First-principles data

Within r2SCAN-D4//ωB97X-D3(BJ), the gas-phase dissociative ionization e⁻ + Rh(MeCp)(C2H4) → Rh(MeCp)⁺ + C2H4 + 2 e⁻ (remark: not checked against measurements) is found to have a 0 K thermochemical threshold energy of 8.35 eV. Within PBEsol ΔSCF on r2SCAN+rVV10 geometries, an As atom (bonded to 4 W of the surface) of reacted AsH3 (split into As (on W) and 3 × H (on W)) on W(110) (clean surface) (0.88 nm⁻² coverage) (remark: its lab check passed, but had no case like this; its calibration, in a metal, may not carry over; other products may be lower) is found to have a BE(As 3d5/2) relative to the Fermi edge with single-line experimental calibration of 40.39 eV. Within ωB97M-V/C-PCM//B3LYP-D4 with no outer waters, the aqueous complexation reaction [TiO(H$_{2}$O)$_{5}$]2+ + NH$_{3}$ = [TiO(NH$_{3}$)(H$_{2}$O)$_{4}$]2+ + H$_{2}$O (remark: not checked against measurements, and ωB97M-V/SMD's mean absolute error on binding constants is 8.1 log units) is found to have a log10(K$_{eq}$) at T = 25 °C of 6.3. the gas-phase reaction BHCl$_{2}$⁻ → BHCl + Cl⁻ was studied in ωB97M-V//ωB97X-D3(BJ) (remark: not checked against measurements), where its ΔE$_{diss}$(0 K) equals 1.86 eV. the gas-phase dissociative ionization e⁻ + MoCpBr → MoBr⁺ + Cp + 2 e⁻ was studied in r2SCAN-D4//ωB97X-D3(BJ) (remark: not checked against measurements), where its 0 K thermochemical threshold energy equals 11.79 eV. Within r2SCAN + T-matrix, the $\mathrm{Zn_{Si}}$ defect in beta-trisilicon tetranitride in P6$_{3}$/m, #176 (charge state -2) (remark: not checked against measurements; the defect's scattering is probably a little low; a weak resonance can come from the cell's size; this method makes the pure crystal's conductivity far too high) is found to have a frequency of resonant phonon scattering of 4.8 THz. Within r2SCAN+rVV10, a C atom (in a molecule with no bond to the surface; bonded to H, C and N; 0.6 Å below the adsorbate-free surface's top heavy atom) of intact adsorbed imidazole on CH$_{3}$-terminated amorphous SiO$_{2}$ (4.1 Si-CH$_{3}$ nm⁻²) (0.69 nm⁻² coverage) (remark: one small patch, and a learned potential made the glass) is found to have a bond length d(C-H) of 1.08 Å, a C–C bond length of 1.37 Å and a bond length d(C-N) of 1.37 Å. an isolated pair of neutral Cr and Te atoms (lowest electronic state found) was studied in scalar-relativistic r2SCAN, where its HOMO energy at 0.7 Å equals -4.37 eV, its HOMO energy at 0.8 Å equals -4.60 eV, its HOMO energy at 0.9 Å equals -5.81 eV, its HOMO energy at 1 Å equals -5.12 eV, its HOMO energy at 1.1 Å equals -5.27 eV and its HOMO energy at 1.2 Å equals -4.26 eV. the aqueous cleavage of the Hf-O bond of Hf(OH)3-OY(OH)2(H2O) (a cluster model of doped or mixed HfO2) by F⁻ (3 extra explicit H2O, [etchant] = 1 M, incoming ligand coordinates to the metal first) was studied in B3LYP-D4/C-PCM (remark: this method missed its lab check; the metal has fewer neighbors than in many solids, so may react far more easily than its film; the metal may hold too few waters; ωB97M-V's barriers on metals are below measured ones; forms with a further bridge, which can be much lower, were left out), where its ΔG at 25 °C from the lower to the upper of the two points defining the ωB97M-V barrier equals 45.2 kJ mol⁻¹. Within r2SCAN on r2SCAN+rVV10 geometries, reacted W(CO)6 (split into C4O4W (on Ir) and 2 × CO (on Ir)) on Ir(111) (clean surface) (0.98 nm⁻² coverage) (remark: other products may be lower) is found to have a WF after adsorption of 5.81 eV. Within B3LYP-D4/C-PCM with no outer waters, [Si(C$_{2}$H$_{3}$O$_{2}$)$_{2}$(OH)$_{4}$]²⁻ in aqueous solution (octahedral, singlet, ligand bound by 2 carboxyl O; ligand, in any protonation state: acetate) is found to have an O–H bond length for the most positively charged H of 0.966 Å, a vibrational ZPE of 417.5 kJ mol⁻¹ and a Si coordination number of 6. The $\mathrm{V_{Pt}}$ defect in Pt-Al compound PtAl in P2$_{1}$3, #198 was studied in r2SCAN + dilute-defect thermodynamics with r2SCAN vibrations (remark: this method missed its lab check on diffusion in compounds), where its log10 of the equilibrium defect site fraction (per lattice site) at 400 °C, on-stoichiometry equals -11.0, its log10 of the equilibrium defect site fraction (per lattice site) at 400 °C, 0.2 at.% Al excess equals -4.3 and its log10 of the equilibrium defect site fraction (per lattice site) at 400 °C, 0.2 at.% Pt excess equals -15.3. Cleavage through a sheet of La on Al sites in the (111) plane of Al in Fm-3m (3.63 La per nm² or 1 per 4 primitive cells of the plane, neutral cell, cut between atomic planes 2.30 Å apart, with La on the relaxed surface after cleaving) was studied in DFT-r2SCAN, where its q$_{Bader}$(La) equals 1.00 e, its minimum La-Al distance equals 3.084 Å and its La height above the topmost host atom equals 1.25 Å. An H atom (neighbours Ga at 1.55 Å (which has 3 O); nearest O at 2.65 and 2.65 Å) at an O vacancy holding one H (charge +1; as H on metal; the missing O was bonded to 2 Ga and 1 Zn; nearest metals Ga at 1.7 Å, Zn at 2.9 Å, Ga at 3.0 Å, Zn at 3.4 Å and Zn at 3.4 Å) in a-GaZnO (Ga:Zn = 1:2) was studied in LAK on r2SCAN geometries (remark: such values missed their lab check, which had only other elements; a learned potential made the glass), where its ²H QCC (C_Q) equals 0.079 MHz and its η (EFG) equals 0.01. Within r2SCAN+rVV10, wurtzite AlN with Li on 8.33% of the cation sites and Si on 16.7% of the cation sites (stress-free, one quasi-random Al36Si8Li4N48 cell, single domain) (remark: not checked against measurements) is found to have an elastic tensor component C$_{11}$ of 382 GPa, an elastic tensor component C$_{12}$ of 127 GPa, an elastic tensor component C$_{13}$ of 98 GPa, an elastic tensor component C$_{33}$ of 370 GPa and an elastic tensor component C$_{44}$ of 116 GPa. Within r2SCAN+rVV10, (Al, W) co-doped monoclinic ZrO$_{2}$ (P21/c) with 6.25% Al and 3.12% W on the cation sites (zero pressure, one Zr$_{29}$Al$_{2}$WO$_{64}$ SQS) is found to have a density (ρ) of 5.843 g/cc and an effective infrared-active mode frequency of 347 cm-1.